Simulation summary

With HISS, we obtain for an O vacancy in amorphous In-Ga-Zn oxide (In:Ga:Zn = 3:1:1) (remark: a learned potential made the glass; not checked against measurements) a standard deviation over samples of the long-range migration barrier from the deepest site, charge +2 of 0.34 eV.

With DD-PBE0, we obtain for interstitial H in amorphous In-Ga-Zn-O with an In:Ga:Zn atomic ratio of 2:1:3 (remark: a learned potential made the glass; the activation energy is too high, to judge by measurements) a standard deviation over samples of the long-range migration barrier from the deepest site, charge +1 of 0.14 eV.

With HSE06, we obtain for oxygen vacancy (V_O) in amorphous gallium zinc oxide with Ga:Zn = 1:1 (remark: a learned potential made the glass; not checked against measurements) a standard deviation over samples of the long-range migration barrier from the deepest site, charge +2 of 0.22 eV.

Calculations on H interstitial in amorphous In-Ga-O (In:Ga = 1:1) with r2SCAN (remark: a learned potential made the glass; the activation energy is too high, to judge by measurements) yield a standard deviation over samples of the long-range migration barrier from the deepest site, charge +1 of 0.11 eV.

With HSE06 (relaxed in HSE06), we obtain for an O vacancy in amorphous In-Ga-Zn oxide (In:Ga:Zn = 4:1:1) (remark: a learned potential made the glass; not checked against measurements) a standard deviation over samples of the long-range migration barrier from the deepest site, charge +2 of 0.24 eV.

With HSE06, we obtain for interstitial H in amorphous In-Ga oxide (In:Ga = 1:2) (remark: a learned potential made the glass; the activation energy is too high, to judge by measurements) a standard deviation over samples of the long-range migration barrier from the deepest site, charge +1 of 0.20 eV.

With HISS, we obtain for H interstitial in amorphous In-Ga-O (In:Ga = 3:1) (remark: a learned potential made the glass; the activation energy is too high, to judge by measurements) a standard deviation over samples of the long-range migration barrier from the deepest site, charge +1 of 0.18 eV.

With r2SCAN, we obtain for interstitial H in amorphous In-Ga-Zn oxide (In:Ga:Zn = 1:1:4) (remark: a learned potential made the glass; the activation energy is too high, to judge by measurements) a standard deviation over samples of the long-range migration barrier from the deepest site, charge +1 of 0.11 eV.